DFT results

crystal & case & functional & remark & initial-state O 1s binding-energy shift (relative to its element's mean in the defect-free film) [eV] & initial-state O 1s binding-energy shift (relative to the same atom without the defect) [eV] \\
\hline
InGaZnO4 (amorphous, quench rate = 3 K/ps) & O atom (bonded to 4 In; 3.49 Å from the defect) at interstitial H (charge -1; as a hydroxyl; nearest metals Zn at 2.3 Å, Zn at 2.6 Å, Zn at 2.6 Å, In at 2.7 Å and Zn at 2.9 Å) & DFT-r2SCAN & not checked against measurements; a learned potential made the glass; metals trap two of the electrons, and in HSE06 such forms are almost never as stable as charge +1; includes a lasting rearrangement of the glass; without the cell's charged background, about 0.2 eV higher per unit of positive charge; with the core hole its sign may differ & 0.07 & 0.24 \\